Computed values

Al at the Sn position in SnSi2Ge3 in P3m1, trigonal (substituted fraction x = 1/4) was studied in GGA-PBE (remark: doubtful), where its substitution energy equals -0.3 eV.